Calculations on the etch step (*Si)2(*SiH)SiH + NH3(g) → (*Si)(*SiH)SiH(NH2) + *SiH (NH3 breaking the Si-Si back bond) on Si(100)-(2×1), with one H on each dimer atom (1.18 nm² cell) with ωB97M-V//r2SCAN+rVV10 with a CCSD(T) cluster correction (remark: r2SCAN+rVV10 missed its lab check on barriers; a higher saddle may lie on the way) yield an activation energy from the adsorbed state of 1.70 eV, a transition state energy with respect to the separated reactants of 1.42 eV, a reverse reaction barrier of 1.10 eV and an overall activation energy, taken as the largest climb from any state to a later one of 1.70 eV.
Calculations on the reaction O-H* + HBpin → O-B(pin)* + H2 (HBpin = pinacolborane) on model SiOCH: methylated a-SiO₂, 2.8 Si-CH₃ nm⁻², 1.4 OH nm⁻² (surface cell area 1.45 nm²) with optB88-vdW//r2SCAN+rVV10 (remark: r2SCAN+rVV10 missed its lab check on barriers; one patch of a glass that a learned potential made; the slab may have a lower form) yield an activation barrier from the adsorbed state of 1.80 eV and an E_TS relative to the separated reactants of 0.84 eV.
Calculations on the reaction Cl* + BuSH → SBu* + HCl (BuSH = butanethiol) on β-Si₃N₄(0001) covered with Cl (6.0 nm⁻²) and NH (6.0 nm⁻²) (surface cell area 1.50 nm²) with r2SCAN+rVV10 (remark: this method missed its lab check on barriers) yield an activation barrier from the adsorbed state of 1.91 eV and an E_TS relative to the separated reactants of 1.54 eV.
With HSE06-D3(BJ)//r2SCAN+rVV10, we obtain for the reaction Si2H6(g) + H* → SiH3* + SiH4(g) (exchange with a surface group; the molecule's Si atom gives one of its own H atoms to the leaving group, and takes the surface's) at a surface Si atom on H-covered Si0.5Ge0.5(001)-2×1, strained to the lattice of Si (−2.0%) (2.36 nm² cell) (remark: not checked against measurements; one random arrangement of the alloy) an activation energy from the adsorbed state of 1.88 eV, an E_TS relative to separated reactants of 1.32 eV, an activation energy of the reverse reaction starting from the adsorbed products of 1.95 eV and an overall kinetic barrier for reaction and desorption (largest cumulative climb between any state and a later one) of 1.88 eV.